Calculated properties

gas-phase oxidative-addition reaction [Rh(acac)(CO)] + H2O → [RhH(acac)(OH)(CO)], acac: acetylacetonate / ωB97X-D3(BJ) / d(O–H) of the broken bond in the product: 2.62 Å / O-H Mayer BO (cleaved bond, product): 0.00 / distance between the newly bonded Rh and O atoms in the product: 1.94 Å / MBO of the newly formed Rh–O bond in the product: 0.96 / distance between the newly bonded Rh and H atoms in the product: 1.49 Å / MBO of the newly formed Rh–H bond in the product: 0.98
transition state of the gas-phase oxidative addition Ru(PhEt) + CH3OH → RuH(CH3O)(PhEt), singlet path; PhEt: ethylbenzene / ωB97X-D3(BJ) / r(O–H) for the bond being broken: 1.19 Å / Mayer bond order (MBO) of the O–H bond being broken: 0.51 / interatomic distance R(Ru-O) of the incipient bond: 2.16 Å / Mayer bond order of the forming Ru-O bond: 0.34 / interatomic distance R(Ru-H) of the incipient bond: 1.74 Å / Mayer bond order of the forming Ru-H bond: 0.47
formation of IrH(OH)Cl(CO)3 from IrCl(CO)3 and H2O by gas-phase oxidative addition / ωB97X-D3(BJ) / d(O–H) of the broken bond in the product: 2.49 Å / O-H Mayer BO (cleaved bond, product): 0.02 / distance between the newly bonded Ir and O atoms in the product: 2.02 Å / MBO of the newly formed Ir–O bond in the product: 0.73 / distance between the newly bonded Ir and H atoms in the product: 1.59 Å / MBO of the newly formed Ir–H bond in the product: 0.79
the gas-phase oxidative addition Co(CO)2(NO) + H2O → CoH(OH)(CO)2(NO) / ωB97X-D3(BJ) (remark: spin-contaminated) / d(O–H) of the broken bond in the product: 2.33 Å / O-H Mayer BO (cleaved bond, product): 0.03 / distance between the newly bonded Co and O atoms in the product: 1.82 Å / MBO of the newly formed Co–O bond in the product: 1.01 / distance between the newly bonded Co and H atoms in the product: 1.47 Å / MBO of the newly formed Co–H bond in the product: 0.80
gas-phase reaction Si(OCH3)3(CH2CH2CH3) + Si(O)(OSiH3)3 → Si(OCH3)3(CH2CHCH3) + Si(OH)(OSiH3)3, second reactant: a molecular model of a non-bridging oxygen, which is an Si-O radical; surface modeled: silica / ωB97X-D3(BJ) / newly formed O–H bond distance in product 2: 0.96 Å / MBO of the newly formed O–H bond in product 2: 0.93 / partial atomic charge (Hirshfeld) of the reaction-center O in product 2: -0.31 e
pre-reaction complex of the gas-phase oxidative addition RhCl(PF3)2 + H2O → RhH(OH)Cl(PF3)2, singlet / ωB97X-D3(BJ) / interatomic distance R(O-H) for the bond cleaved during the reaction: 0.98 Å / MBO of the O–H bond that breaks in the reaction: 0.92 / distance between the Rh and O atoms that become bonded in the reaction: 2.17 Å / Rh-O Mayer bond order (bond formed by the reaction): 0.34 / distance between the Rh and H atoms that become bonded in the reaction: 2.48 Å / Rh-H Mayer bond order (bond formed by the reaction): 0.00
the gas-phase oxidative addition Rh(C2H4)Cp + H2O → RhH(C2H4)Cp(OH) / ωB97X-D3(BJ) / d(O–H) of the broken bond in the product: 2.38 Å / O-H Mayer BO (cleaved bond, product): 0.02 / distance between the newly bonded Rh and O atoms in the product: 2.00 Å / MBO of the newly formed Rh–O bond in the product: 0.79 / distance between the newly bonded Rh and H atoms in the product: 1.53 Å / MBO of the newly formed Rh–H bond in the product: 0.83
the reactant complex of the gas-phase oxidative addition Ir(C2H4)(acac) + H2O → IrH(C2H4)(acac)(OH), singlet; acac: acetylacetonate / ωB97X-D3(BJ) / interatomic distance R(O-H) for the bond cleaved during the reaction: 0.97 Å / MBO of the O–H bond that breaks in the reaction: 0.95 / distance between the Ir and O atoms that become bonded in the reaction: 2.14 Å / Ir-O Mayer bond order (bond formed by the reaction): 0.40 / distance between the Ir and H atoms that become bonded in the reaction: 2.52 Å / Ir-H Mayer bond order (bond formed by the reaction): 0.00
formation of RuH(C6H6)(OH) from Ru(C6H6) and H2O by gas-phase oxidative addition / ωB97X-D3(BJ) / internuclear distance of the reacting O–H bond in the second reactant: 0.96 Å / MBO of the reacting O–H bond in reactant 2: 1.00 / Hirshfeld charge of the oxygen atom in the second reactant: -0.33 e
oxidative addition (OA) saddle point of the gas-phase reaction Pt(CH3)2 + H2O → PtH(CH3)2(OH), singlet path / ωB97X-D3(BJ) / r(O–H) for the bond being broken: 1.61 Å / Mayer bond order (MBO) of the O–H bond being broken: 0.22 / interatomic distance R(Pt-O) of the incipient bond: 2.08 Å / Mayer bond order of the forming Pt-O bond: 0.55 / interatomic distance R(Pt-H) of the incipient bond: 1.54 Å / Mayer bond order of the forming Pt-H bond: 0.79
the transition state of the gas-phase oxidative addition CuCl + H2O → CuH(OH)Cl, triplet path / ωB97X-D3(BJ) / r(O–H) for the bond being broken: 1.37 Å / Mayer bond order (MBO) of the O–H bond being broken: 0.32 / interatomic distance R(Cu-O) of the incipient bond: 1.92 Å / Mayer bond order of the forming Cu-O bond: 0.61 / interatomic distance R(Cu-H) of the incipient bond: 1.77 Å / Mayer bond order of the forming Cu-H bond: 0.59
pre-reaction complex of the gas-phase oxidative addition W(CO)5 + H2O → WH(OH)(CO)5, singlet / ωB97X-D3(BJ) / interatomic distance R(O-H) for the bond cleaved during the reaction: 0.97 Å / MBO of the O–H bond that breaks in the reaction: 0.96 / distance between the W and O atoms that become bonded in the reaction: 2.36 Å / W-O Mayer bond order (bond formed by the reaction): 0.29 / distance between the W and H atoms that become bonded in the reaction: 2.88 Å / W-H Mayer bond order (bond formed by the reaction): 0.00
formation of PtH(CH3)2(OH) from Pt(CH3)2 and H2O by gas-phase oxidative addition / ωB97X-D3(BJ) / d(O–H) of the broken bond in the product: 3.34 Å / O-H Mayer BO (cleaved bond, product): 0.07 / distance between the newly bonded Pt and O atoms in the product: 1.96 Å / MBO of the newly formed Pt–O bond in the product: 0.75 / distance between the newly bonded Pt and H atoms in the product: 1.53 Å / MBO of the newly formed Pt–H bond in the product: 0.84
oxidative addition (OA) saddle point of the gas-phase reaction Co(CO)2(NO) + CH3OH → CoH(CH3O)(CO)2(NO), singlet path / ωB97X-D3(BJ) (remark: spin-contaminated) / r(O–H) for the bond being broken: 1.67 Å / Mayer bond order (MBO) of the O–H bond being broken: 0.17 / interatomic distance R(Co-O) of the incipient bond: 1.95 Å / Mayer bond order of the forming Co-O bond: 0.66 / interatomic distance R(Co-H) of the incipient bond: 1.45 Å / Mayer bond order of the forming Co-H bond: 0.66
the gas-phase oxidative addition Rh(C2H4)Cp + CH3OH → RhH(C2H4)(CH3O)Cp / ωB97X-D3(BJ) / d(O–H) of the broken bond in the product: 2.37 Å / O-H Mayer BO (cleaved bond, product): 0.02 / distance between the newly bonded Rh and O atoms in the product: 1.99 Å / MBO of the newly formed Rh–O bond in the product: 0.68 / distance between the newly bonded Rh and H atoms in the product: 1.53 Å / MBO of the newly formed Rh–H bond in the product: 0.82
the reactant complex of the gas-phase oxidative addition MoCl4 + H2O → MoH(OH)Cl4, triplet / ωB97X-D3(BJ) / interatomic distance R(O-H) for the bond cleaved during the reaction: 0.97 Å / MBO of the O–H bond that breaks in the reaction: 0.95 / distance between the Mo and O atoms that become bonded in the reaction: 2.29 Å / Mo-O Mayer bond order (bond formed by the reaction): 0.32 / distance between the Mo and H atoms that become bonded in the reaction: 2.78 Å / Mo-H Mayer bond order (bond formed by the reaction): 0.00
pre-reaction complex of the gas-phase oxidative addition Pt(CH3)2 + CH3OH → PtH(CH3O)(CH3)2, singlet / ωB97X-D3(BJ) / interatomic distance R(O-H) for the bond cleaved during the reaction: 0.97 Å / MBO of the O–H bond that breaks in the reaction: 0.95 / distance between the Pt and O atoms that become bonded in the reaction: 2.25 Å / Pt-O Mayer bond order (bond formed by the reaction): 0.21 / distance between the Pt and H atoms that become bonded in the reaction: 2.69 Å / Pt-H Mayer bond order (bond formed by the reaction): 0.00
gaseous Hacac, Hacac: acetylacetone (enol) / PBE0-D3(BJ) / O-H bond length: 1.01 Å
oxidative addition (OA) saddle point of the gas-phase reaction RhCl(PF3)2 + CH3OH → RhH(CH3O)Cl(PF3)2, singlet path / ωB97X-D3(BJ) / r(O–H) for the bond being broken: 1.60 Å / Mayer bond order (MBO) of the O–H bond being broken: 0.25 / interatomic distance R(Rh-O) of the incipient bond: 2.02 Å / Mayer bond order of the forming Rh-O bond: 0.56 / interatomic distance R(Rh-H) of the incipient bond: 1.54 Å / Mayer bond order of the forming Rh-H bond: 0.72
the reactant complex of the gas-phase oxidative addition RhCl(PF3) + H2O → RhH(OH)Cl(PF3), triplet / ωB97X-D3(BJ) / interatomic distance R(O-H) for the bond cleaved during the reaction: 0.98 Å / MBO of the O–H bond that breaks in the reaction: 0.94 / distance between the Rh and O atoms that become bonded in the reaction: 2.45 Å / Rh-O Mayer bond order (bond formed by the reaction): 0.22 / distance between the Rh and H atoms that become bonded in the reaction: 2.61 Å / Rh-H Mayer bond order (bond formed by the reaction): 0.00
transition state of the gas-phase oxidative addition Ir(EtCp) + H2O → IrH(EtCp)(OH), singlet path / ωB97X-D3(BJ) / r(O–H) for the bond being broken: 1.18 Å / Mayer bond order (MBO) of the O–H bond being broken: 0.50 / interatomic distance R(Ir-O) of the incipient bond: 2.09 Å / Mayer bond order of the forming Ir-O bond: 0.47 / interatomic distance R(Ir-H) of the incipient bond: 1.75 Å / Mayer bond order of the forming Ir-H bond: 0.52